DFT results

Compound & Symmetry & Method & Harmonic average of the effective mass of holes over crystal directions [m0] & ΔH_mix relative to CaPbHgO2Cl2 (Cm) and CaSnHgO2Cl2 (Cm) [meV/atom] \\
\hline
Hg3PbSn2Ca3O6Cl6 & No. 8 & DFT-r2SCAN & 1.256 & -4.373 \\